First-principles data

[rev-vdW-DF2] cyclo[CCH(O)CH2CHCHCH](ads) + O(ads) → cyclo[CCH(O)CHCHCHCH](ads) + OH(ads) on Ru(10-11) (remark: a much lower path may exist): carbon-hydrogen distance in the activated complex (bond being broken) = 1.39 angstrom, length of the forming H-O bond in the transition state = 1.19 angstrom, magnitude of the imaginary vibrational wavenumber at the saddle point, slab kept rigid = 1169 1/cm, net Bader charge of the adsorbate at the transition state = -1.60 e, ZPE(TS) − ZPE(reactant state) = -0.15 eV